Calculated properties

When β-CuSCN (space group No. 160) is calculated with a calculation of effective masses (r²SCAN on HSE06's structure, without spin-orbit coupling), the holes' distance to the next band at their edge is 0.00 eV.
We ran r²SCAN+rVV10 on Ca<sub>2</sub>Rb<sub>3</sub>F<sub>7</sub> (space group No. 139) and found that its volume is 18.4 Å³/atom.
When H in an interstitial position in Mg<sub>14</sub>ScY (space group No. 123) is calculated with r²SCAN, the binding energy of one added H atom is 0.27 eV, the volume that one added H atom takes up is 3.6 Å³ and the change of the cell's net moment with one H atom added is 0.00 μB.
When Al<sub>4</sub>V (space group No. 11) is calculated with r²SCAN, the bulk modulus is 123 GPa.